Compound & Space group & Theory & Electronic DOS in a window of about ±0.2 eV centered on the Fermi energy [states/eV per atom] & Spin polarization near E$_F$ [%] & Maximum site-projected spin moment [μB] \\
\hline
tetragonal MnPtCu$_2$ & P4/mmm & hybrid DFT (HSE06) & 0.160 & -5.73 & 4.348 \\